Simulation summary

At the r2SCAN level, PdPtAu4 in Amm2 shows an interband part of Im ε(ω) at a photon energy of 0.5 eV of 34, an interband part of Im ε(ω) at a photon energy of 0.75 eV of 27, an interband part of Im ε(ω) at a photon energy of 1 eV of 27, an interband part of Im ε(ω) at a photon energy of 1.25 eV of 25, an interband part of Im ε(ω) at a photon energy of 1.5 eV of 21 and an interband part of Im ε(ω) at a photon energy of 2 eV of 15.

At the r2SCAN level, Ag3Y3La2 in Immm, #71 shows an interband part of Im ε(ω) at a photon energy of 3 eV of 7.4 and an interband part of Im ε(ω) at a photon energy of 5 eV of 4.5.

At the r2SCAN level, GaNi6Te2 in I4mm, #107 shows an interband part of Im ε(ω) at a photon energy of 0.5 eV of 97, an interband part of Im ε(ω) at a photon energy of 0.75 eV of 49, an interband part of Im ε(ω) at a photon energy of 1 eV of 55, an interband part of Im ε(ω) at a photon energy of 1.25 eV of 36, an interband part of Im ε(ω) at a photon energy of 1.5 eV of 30 and an interband part of Im ε(ω) at a photon energy of 2 eV of 18.

According to r2SCAN, Zn2AgCu2 in C2/m, #12 has an interband part of Im ε(ω) at a photon energy of 3 eV of 10 and an interband part of Im ε(ω) at a photon energy of 5 eV of 4.1.

According to r2SCAN, ZnPd4Sr2Ge3 in P-4m2, #115 has an interband part of Im ε(ω) at a photon energy of 3 eV of 5.6 and an interband part of Im ε(ω) at a photon energy of 5 eV of 5.3.

According to r2SCAN, CuRuY in Imma, #74 has an interband part of Im ε(ω) at a photon energy of 0.5 eV of 56, an interband part of Im ε(ω) at a photon energy of 0.75 eV of 54, an interband part of Im ε(ω) at a photon energy of 1 eV of 40, an interband part of Im ε(ω) at a photon energy of 1.25 eV of 29, an interband part of Im ε(ω) at a photon energy of 1.5 eV of 31 and an interband part of Im ε(ω) at a photon energy of 2 eV of 26.

At the r2SCAN level, Co4Mn3Ti in Im-3m, #229 shows an interband part of Im ε(ω) at a photon energy of 3 eV of 25 and an interband part of Im ε(ω) at a photon energy of 5 eV of 7.6.

According to r2SCAN, NbPt3Zn2 in P4/mmm has an interband part of Im ε(ω) at a photon energy of 0.5 eV of 37, an interband part of Im ε(ω) at a photon energy of 0.75 eV of 38, an interband part of Im ε(ω) at a photon energy of 1 eV of 39, an interband part of Im ε(ω) at a photon energy of 1.25 eV of 34, an interband part of Im ε(ω) at a photon energy of 1.5 eV of 30 and an interband part of Im ε(ω) at a photon energy of 2 eV of 22.